The (001) surface plane of CrB-type YbSi in Cmcm (thickness t = 15.3 Å) was studied in GGA-PBEsol, where its E_surf equals 1.0 J/m².
Within GGA-PBE, the (100) surface plane of orthorhombic Al5P3As2 in Imm2 (thickness t = 5.9 Å) (remark: doubtful: it includes the strain energy of another functional's geometry) is found to have an E_surf of 0.9 J/m².
Within optB88-vdW, the (0001) surface of Ni3Sn in P63/mmc (4.3 Å film) (remark: doubtful: it includes the strain energy of another functional's geometry) is found to have an E_surf of 1.6 J/m².
Within SCAN, the (001) surface plane of ε-FeSi in P213 (thickness t = 11.0 Å) (remark: doubtful: it includes the strain energy of another functional's geometry) is found to have an E_surf of 2.9 J/m².
Within SevenNet-l3i5+D3(BJ) (machine-learned potential), the (10-10) surface plane of wurtzite AlP (thickness t = 10.0 Å) is found to have an E_surf of 1.0 J/m².
The (110) surface plane of tetragonal PbSnTe2 in P4/mmm (thickness t = 13.0 Å) was studied in PET-OMAD-S (machine-learned potential), where its E_surf equals 0.2 J/m².
The (010) surface plane of orthorhombic YZrPt2 in Amm2 (thickness t = 3.5 Å) was studied in GGA-PBEsol, where its E_surf equals 1.6 J/m².
The (001) surface plane of tetragonal Ta2NbC3 in I4/mmm (thickness t = 20.0 Å) was studied in GGA-PBEsol, where its E_surf equals 1.6 J/m².